Calculated properties

magnesium scandium neptunium oxide MgScNpO6 (space group P-31c, no. 163); DFT-r2SCAN; distance to the next conduction band 0.00 eV; hole mass 3.5 m_e; hole density of states mass 4.6 m_e; effective density of valence states at 300 K 2.5e+20 per cm³; distance to the next valence band 0.21 eV
zinc scandium neptunium oxide ZnScNpO6 (space group P-31c, no. 163); DFT-r2SCAN; distance to the next conduction band 0.00 eV; hole mass 2.9 m_e; hole density of states mass 4.7 m_e; effective density of valence states at 300 K 2.6e+20 per cm³; distance to the next valence band 0.07 eV
LaP3O9·3H2O (space group P-6, no. 174); DFT-r2SCAN; distance to the next conduction band 0.00 eV; hole mass 16 m_e; hole density of states mass 20 m_e; effective density of valence states at 300 K 2.3e+21 per cm³; distance to the next valence band 0.08 eV
NH4La(SO4)2 (space group P21/m); DFT-r2SCAN; distance to the next conduction band 0.00 eV; hole mass 12 m_e; hole density of states mass 9.4 m_e; effective density of valence states at 300 K 7.2e+20 per cm³; distance to the next valence band 0.00 eV
Li4ScF7 (space group F-43m); DFT-r2SCAN; distance to the next conduction band 0.00 eV; hole mass 11 m_e; hole density of states mass 22 m_e; effective density of valence states at 300 K 2.5e+21 per cm³; distance to the next valence band 0.00 eV
cesium rubidium protactinium fluoride Cs2RbPaF8 (space group I-4m2, no. 119); DFT-r2SCAN; distance to the next conduction band 0.00 eV; hole mass 41 m_e; hole density of states mass 27 m_e; effective density of valence states at 300 K 3.5e+21 per cm³; distance to the next valence band 0.00 eV
sodium radium americium oxide NaRa2AmO6 (space group Fm-3m, no. 225); DFT-r2SCAN; distance to the next conduction band 0.00 eV; distance to the next valence band 0.71 eV